Computed values

Task: estimate the r²SCAN+rVV10 result for CuZnAuSiTe4 (space group I-4).
Answer: ΔEf -0.1 eV per atom

Task: estimate the HSE06 hybrid DFT result for Zn2AlO2N (space group Cmc21).
Answer: magnetization M 0.0 μ_B/atom

Task: estimate the r²SCANh result for CaLaMgSbO6 (space group P21).
Answer: computed band gap 5.5 eV

Q: What does the bands' velocities (r²SCAN, with PBEsol's spin-orbit correction) give for Li8CdTl3 (space group Cm)?
A: The ωp (r2SCAN + SOC correction, if any) is 4.68 eV.

Q: What does HSE06 hybrid DFT give for Cu2MgSiSe4 (space group Pmn21)?
A: The magnetization M is 0.0 μ_B/atom.

Q: What does r²SCAN+U give for rutile MnF2 (space group P42/mnm) (remark: without scattering by spins)?
A: The lattice thermal conductivity along the a axis at 300 K from the Boltzmann transport equation with r2SCAN+U is 6.33 W m-1 K-1, the κ_lat,b (300 K, BTE, r²SCAN+U) is 6.33 W m-1 K-1, the r²SCAN+U Boltzmann transport lattice thermal conductivity κ_lat along [001] at 300 K is 9.10 W m-1 K-1, the largest eigenvalue of κ_lat (r2SCAN+U, phonon BTE, T = 300 K) is 9.10 W m-1 K-1 and the κl,avg (300 K, isotopically pure, BTE, r²SCAN+U) is 7.26 W m-1 K-1.
In experiments on it, the thermal conductivity is 7.7 W/(m K) (single crystal, along a, 300 K).

Task: estimate the r2SCAN meta-GGA result for CsTlCaO3 (space group Cmcm).
Answer: ρ 6.34 g/cm^3, formation energy with respect to competing phases 7 meV atom⁻¹ and cohesive energy (E_coh) 4.01 eV per atom

Q: What does r²SCAN+rVV10 give for CuAl2AsSe2 (space group I-4m2)?
A: The phonon thermal conductivity κph in the direction where it is highest, from the Boltzmann equation with r2SCAN at 300 K is 10.83 W m-1 K-1.

Q: What does r2SCAN meta-GGA give for the (111) face of MnP-type palladium monogermanide?
A: The workfunction is 4.7 eV.

Task: estimate the r2SCAN meta-GGA result for Zr3BeN (space group Cmcm).
Answer: ΔEf -0.9 eV per atom

Q: What does r2SCAN meta-GGA give for TiTa5C5 (space group C2/m)?
A: The average volume per atom is 12 Å³/atom.

Task: estimate the r2SCAN meta-GGA result for RbSb (space group P212121).
Answer: magnetization M 0.0 μ_B/atom

Q: What does r2SCAN meta-GGA give for Pr2CuSi (space group P21/m)?
A: The shear modulus is 26 GPa and the Young's modulus E is 69 GPa.

Task: estimate the an independent-particle absorption spectrum (r²SCAN, shifted to HSE06's gap) result for Hg2ZnS3 (space group Cmc21) (gap: HSE06, wavelength: 589, thickness: 500).
Answer: computed absorption onset relative to the band gap 0.04 eV, RI at 589 nm 2.75 and birefringence at a wavelength of 589 nm 0.035

Q: What does an optimally tuned hybrid (PBE-based) give for AgGaSnSe4 (space group I-4)?
A: The tuned percentage of short-range HF exchange is 29.1 % and the Wannier spread Ω of the orbital used for tuning is 2.58 Å².

Q: What does r2SCAN meta-GGA give for the (110) face of Gd3ScO6 (space group Cmc21)?
A: The VBM depth below vacuum is 5.3 eV.

Q: What does the Boltzmann equation for a metal (on r²SCAN's electron-phonon coupling, with PBEsol's spin-orbit correction) give for CaLaPt2P2 (space group P-3m1)?
A: The electron λ_mfp (300 K, r2SCAN, any SOC correction applied) is 14.1 nm, the resistivity due to phonon scattering at 300 K, calculated with the r2SCAN functional and any correction for spin-orbit interaction is 20.44 μΩ cm, the ρ(300 K) for 8 nm × 8 nm wire (r2SCAN, SOC-corrected where applicable) is 26.7 μΩ cm, the τ_Drude (300 K, r2SCAN, SOC-corrected where applicable) is 16.0 fs, the maximum-to-minimum directional resistivity ratio from r2SCAN with any spin-orbit coupling correction is 55.08 and the minimum over directions of the phonon-limited resistivity ρ at 300 K (r2SCAN, with SOC correction if any) is 13.75 μΩ cm.

Task: estimate the r²SCANh result for Cu3AsSe4 (space group Pmn21).
Answer: computed Eg (direct) 0.23 eV, ρ 5.68 g/cm^3 and formation energy with respect to competing phases -25 meV atom⁻¹
As measured, Cu3AsSe4 (I-42m) has a band gap of 0.88 eV (298 K). As measured, Cu3AsSe4 (sphalerite) has a density of 5.61 g/cm³ (experimental).

Q: What does r²SCAN0 give for KCaBO3 (space group C2/c)?
A: The average volume per atom is 13 Å³/atom.

Q: What does r²SCAN+rVV10 give for Ba3As2P (space group P-62m)?
A: The magnetization M is 0.0 μ_B/atom.

Q: What does r²SCANh give for InGaO2 (space group R-3m)?
A: The magnetization M is 0.0 μ_B/atom.

Task: estimate the r²SCAN with the gap of HSE06, with independent particles result for InGa2AlO6 (space group C2/c).
Answer: n_max at 450 nm 1.91

Q: What does r2SCAN meta-GGA give for Ti10Si3As3 (space group P-62m)?
A: The minimum over directions of the r2SCAN phonon-limited resistivity ρ at 300 K is 34.08 μΩ cm.

Q: What does r²SCAN+rVV10 give for KCdScTe3 (space group Cmcm)?
A: The computed band gap is 1.3 eV.

Task: estimate the TASK result for CuAl3P2Se2 (space group P-4m2).
Answer: TASK-calculated energy separation between the lowest direct gap and the fundamental gap 0.00 eV

Q: What does r2SCAN meta-GGA give for rutile tin(IV) oxide (space group P42/mnm)?
A: The κph,a (300 K, r2SCAN BTE) is 39.25 W m-1 K-1, the lattice contribution to the thermal conductivity along b at 300 K (Boltzmann transport, r2SCAN meta-GGA) is 39.25 W m-1 K-1, the c-axis phonon thermal conductivity κph at T = 300 K (Boltzmann transport equation, r²SCAN meta-GGA) is 59.83 W m-1 K-1, the phonon mean free path at which the normalized cumulative κL reaches 0.5 (BTE with r2SCAN, T = 300 K) is 80.5 nm, the isotope-pure κph at T = 300 K, averaged over directions (BTE, r2SCAN) is 48.73 W m-1 K-1 and the four-phonon scattering rate of heat-carrying phonons normalized to their total rate at 300 K (Boltzmann equation, r2SCAN functional) is 3.8 %.
In experiments on it, the thermal conductivity is 55 W/(m K) (rutile, in the basal plane) and the thermal conductivity is 51.4 W/(m K) (tetragonal, single crystal, along c, 298 K, laser flash).

Q: What does the Boltzmann equation for a metal (on r²SCAN's electron-phonon coupling, with PBEsol's spin-orbit correction) give for Sr3Hg2 (space group P4/mbm)?
A: The electron λ_mfp (300 K, r2SCAN, any SOC correction applied) is 3.7 nm, the resistivity due to phonon scattering at 300 K, calculated with the r2SCAN functional and any correction for spin-orbit interaction is 86.95 μΩ cm, the ρ(300 K) for 8 nm × 8 nm wire (r2SCAN, SOC-corrected where applicable) is 73.5 μΩ cm, the τ_Drude (300 K, r2SCAN, SOC-corrected where applicable) is 10.2 fs, the ρ_max/ρ_min over crystal directions is 1.87 and the e-ph-limited resistivity at 300 K, minimised over current direction is 59.92 μΩ cm.

Q: What does r2SCAN meta-GGA give for olivine-type Mg2SiSe4?
A: The κph,a (300 K, r2SCAN BTE) is 1.96 W m-1 K-1, the lattice contribution to the thermal conductivity along b at 300 K (Boltzmann transport, r2SCAN meta-GGA) is 2.53 W m-1 K-1, the c-axis phonon thermal conductivity κph at T = 300 K (Boltzmann transport equation, r²SCAN meta-GGA) is 3.96 W m-1 K-1, the phonon mean free path at which the normalized cumulative κL reaches 0.5 (BTE with r2SCAN, T = 300 K) is 32.9 nm, the isotope-pure κph at T = 300 K, averaged over directions (BTE, r2SCAN) is 2.89 W m-1 K-1 and the four-phonon scattering rate of heat-carrying phonons normalized to their total rate at 300 K (Boltzmann equation, r2SCAN functional) is 5.9 %.

Task: estimate the r2SCAN meta-GGA result for Ti6MoCo5 (space group Immm).
Answer: average volume per atom 14 Å³/atom

Q: What does r²SCAN+U give for Cu6CrO8 (space group Fm-3m)?
A: The average volume per atom is 12 Å³/atom.

Q: What does r2SCAN meta-GGA give for the (001) surface of Sr2Pt2Cu (space group Immm)?
A: The workfunction is 2.1 eV.

Task: estimate the Boltzmann equation in r²SCAN, with Rb's mass set to 300 result for Rb2PtC2 (space group P-3m1) (temperature: 300, grain: 20, mass of: Rb, mass: 300.0).
Answer: relative coherence contribution to the lattice thermal conductivity at 300 K (BTE, r2SCAN, one element's mass changed) 1.30 %, 4-phonon to total scattering rate ratio τ_4ph⁻¹/τ_tot⁻¹ for heat-carrying modes with one element's mass rescaled (phonon BTE, r2SCAN, 300 K) 17.5 %, phonon mean free path at 50% cumulative lattice thermal conductivity at 300 K (BTE, r2SCAN, one element's mass changed) 26.9 nm, lattice thermal conductivity along the a axis at 300 K from the Boltzmann transport equation in r2SCAN with the atomic mass of one element changed 1.20 W m-1 K-1, κl,b (300 K, BTE, r2SCAN, mass substitution on one element) 1.20 W m-1 K-1 and lattice thermal conductivity along the c axis at 300 K (BTE, r2SCAN, one element's mass modified) 19.23 W m-1 K-1